an O vacancy near the interface of Al2O3/SiO2 on Si(001), 0.9 Å into the amorphous SiO2 from interface 4, the lower (001) face of Si against SiO2, at a site bonded to 2 Si; r2SCAN (remark: one site in one model; one charge is only metastable; includes a wider rearrangement of the stack; the same calculation in HSE06 missed its lab check); ε(+2/0) − E_VBM, Si: -1.07 eV
an O vacancy near the interface of SiO2 on Si(001), 5.3 Å into the amorphous SiO2 from interface 1; r2SCAN (remark: one site in one model; one charge is only metastable; the same calculation in HSE06 missed its lab check); ε(+2/+1) − E_VBM, Si: -0.40 eV; ε(+2/0) − E_VBM, Si: -1.81 eV; ε(+1/0) − E_VBM, Si: -3.22 eV
near-interfacial V_Si center in a Si2N2O-on-Si(001) stack, 3.5 Å into the Si from interface 1; r2SCAN (remark: one site in one model; one charge is only metastable; the same calculation in HSE06 missed its lab check); ε(-2/-3) − E_VBM, Si: 1.14 eV
nitrogen vacancy near the Si3N4/Si(001) interface, 0.5 Å into the Si from interface 2, at a site bonded to 3 Si; HISS (remark: one site in one model; the carrier is trapped on other atoms nearby; its rebonding leaves an atom further out short of a bond; not converged with the cell's size; the same calculation in HSE06 missed its lab check); ε(0/-1) − E_VBM, Si: 0.75 eV
O vacancy near the interface in Hf0.5Zr0.5O2/SiO2/Si(001), 2.7 Å into the amorphous Hf0.5Zr0.5O2 from interface 2, the first interface of SiO2 with Hf0.5Zr0.5O2, at a site bonded to 1 Hf + 2 Zr; HISS (remark: one site in one model; a metastable level in HSE06; includes a wider rearrangement of the stack; not converged with the cell's size; a lower structure may be missing; the same calculation in HSE06 missed its lab check); ε(+2/+1) − E_VBM, Si: 1.06 eV
substitutional Au_Si near the interface of Si4O5N2 with an Si(001) substrate, 3.4 Å into the Si from interface 1; HSE06 (remark: one site in one model; one charge is only metastable); ε(-1/-2) − E_VBM, Si: 1.26 eV
interstitial H atom near the interface of a HfSiO4 layer on Si(001), 4.1 Å into the amorphous HfSiO4 from interface 2, the lower (001) face of Si against HfSiO4, bonded to 1 O at charge +1, bonded to 1 Hf + 1 Si at charge -1; HISS (remark: one site in one model; includes a wider rearrangement of the stack; the same calculation in HSE06 missed its lab check); ε(+1/-1) − E_VBM, Si: 1.40 eV
complex of hydrogen with silicon-site phosphorus close to where HfO2 meets (001)-oriented Si, 3.1 Å into the Si from interface 1, the upper (001) face of Si against HfO2; HSE06 (remark: one site in one model; a metastable level; its depth differs with its charge; this method missed its lab check); ε(+1/0) − E_VBM, Si: 0.08 eV